Simulation summary

Crystal & Symmetry & Method & Remark & Result \\
\hline
hexagonal LaCu$_2$ & P6/mmm & r²SCAN & - & rigidity modulus 17.2 GPa; modulus of elasticity 47.7 GPa; Poisson's ratio 0.39; ρ 7.13 g/cc; inverse volume compressibility 70.1 GPa; A^U 0.34 \\
monoclinic K$_2$Pb$_3$Br$_8$ & C2/m & r2SCAN shifted to the HSE06 gap + SOC & - & refractive index in the long-wavelength limit 1.98; high-frequency dielectric constant 3.90; refractive index n (λ = 589 nm) 2.07; long-wavelength birefringence 0.018; birefringence (λ = 589 nm) 0.025; ν$_d$ 13 \\
tetragonal Mg$_2$CuGa$_8$ & P4/mmm & r²SCAN & - & Cu–Ga nearest-neighbor distance 2.52 angstrom; nearest-neighbour spacing d(Ga–Ga) 2.80 angstrom; Mg–Ga nearest-neighbor distance 2.90 angstrom \\
cubic MnV$_4$Se$_8$ & F$\bar{4}$3m & HSE06 & - & computed direct gap E$_g$^dir 1.11 eV \\
tetragonal CaEu$_2$AsCl$_3$ & P4/mmm & r2SCAN+rVV10 & - & α$_s$ (opaque sample) 83 %; T$_{lum}$ (film thickness 10 nm) 75 %; spectral extent of optical hyperbolicity 0.00 eV; mean imaginary part of the interband dielectric function from 800 to 2500 nm 3.1 \\
strontium hexaferrite (SrFe$_{12}$O$_{19}$) & - & r2SCAN+U & - & electron density-of-states effective mass 3.6 m0; effective density of states in the conduction band at 300 K 1.7e+20 cm⁻³; energy separation to the next conduction band of the same spin 0.00 eV; energy offset to the CBM of the other spin channel 0.33 eV; hole effective mass 3.0 m0; valence-band density-of-states effective mass 3.6 m0 \\
monoclinic Ba$_8$RhPt$_2$Au & P2/m & r²SCAN & - & elastic constant C$_{46}$ 0.5 GPa \\
trigonal CsSrVBr$_6$ & P312 & r2SCAN+U+rVV10 & - & avg. Bader vol. (Cs) 39.8 Å^3; avg. Bader vol. (Sr) 19.7 Å^3; avg. Bader vol. (V) 10.4 Å^3; avg. Bader vol. (Br) 41.1 Å^3 \\
tetragonal NbV$_2$Co$_9$ & P4/mmm & r²SCAN & - & m(Nb) -0.33 μ_B; m(V) -1.10 μ_B \\
cubic TiW & Fd$\bar{3}$m & r²SCAN & - & Ti 3d partial density of states at the Fermi level per eV per Ti atom 1.63; W 5d partial density of states at the Fermi level per eV per W atom 0.73 \\
CaPd6Sn4 & P-6m2 & r²SCAN & metallic, and in good metals electrons carry most of the heat & B/G ratio 5.31; P-wave velocity V$_P$ 4.03 km s⁻¹; transverse speed of sound 1.57 km s⁻¹; Debye-averaged speed of sound 1.77 km s⁻¹; θ$_{Debye}$ 197 K; κ$_L$,min 0.56 W/mK \\
InTcI6 & C2/m & HSE06 & - & computed E$_g$ 1.52 eV \\